DFT results

Formula  Space group  Theory  Result
monoclinic Ta2Zn2O7  C2/m, #12  HSE  theoretical band gap 5.14 eV
La2PtP  R-3m  r2SCAN+rVV10  electrons per atom (filled shells, La 5d) 2.0; band centre from the Fermi level (filled shells, La 5d) -2.89 eV; electrons per atom (filled shells, La 4f) 0.2; band centre from the Fermi level (filled shells, La 4f) -2.46 eV; electrons per atom (filled shells, Pt 5d) 9.0; band centre from the Fermi level (filled shells, Pt 5d) -3.62 eV
WPt5Cu2  I4/mmm  r²SCAN  shear modulus 86.8 GPa; Young's modulus 233 GPa; Poisson ratio 0.34; density 18.6 g/cm³; hydrostatic bulk modulus 243 GPa; universal anisotropy index 0.71
triclinic NiY6I10  P-1, #2  r2SCAN+rVV10  mean Bader basin volume (Y) 17.1 Å³; mean Bader basin volume (Ni) 34.5 Å³; mean Bader basin volume (I) 47.6 Å³